AlAuNb (11-20) [P-6m2, No. 187], 8.7 Å thin film by r2SCAN => γ_surf 1.7 J m⁻²